Computed values

According to DFT (PBE), Ta₃NbSe₁₀ (Pmm2) has a cell volume per atom of 26.6 Å³/atom.